[DFT-PBEsol] In3GaN4 in Pm, shear strain of +1.2% between the [010] and [100] directions: strain energy = 0.349 meV/atom, τ = 0.646 GPa
[DFT-r2SCAN] Mg4Ag3Au in Im-3m, ε_biax = -2.25% in the (001) plane (remark: doubtful: the k-mesh, or the interpolation on it, may be too coarse): strain energy = 4.968 meV/atom
[MACE-MPA-0 (machine-learned potential)] Ti3Ta3Al2C4 in P-3m1, (11-20) biaxial strain, ε∥ = +1.6%, ε⊥ = 0: strain energy = 8.742 meV/atom, average of the two in-plane principal stresses (tension taken as positive) = 6.502 GPa
[PBE+D3(BJ)] ice VIII (water), ε_biax = +1% in the (001) plane: strain energy = -0.069 meV/atom, average of the two in-plane principal stresses (tension taken as positive) = 0.568 GPa
[MACE-MPA-0 (machine-learned potential)] CoFe in Pm-3m, +3% uniaxial strain along [111], other dimensions held: strain energy = 12.45 meV/atom, uniaxial stress (tension positive) = 11.02 GPa
[PBE+D3(BJ)] NbSSe in P3m1, (0001) biaxial strain, ε∥ = +2.4%, ε⊥ = 0: strain energy = 14.02 meV/atom, average of the two in-plane principal stresses (tension taken as positive) = 4.977 GPa
[DFT-PBE] kieserite-type MgH2SeO5 in C2/c, +1.5% uniaxial strain along [010]: strain energy = 0.351 meV/atom, uniaxial stress (tension positive) = 0.878 GPa
[PET-OMat-S (machine-learned potential)] Ruddlesden-Popper Sr3Fe2O6 in I4/mmm, ε_biax = -1.2% in the (110) plane: strain energy = 3.199 meV/atom, average of the two in-plane principal stresses (tension taken as positive) = -2.992 GPa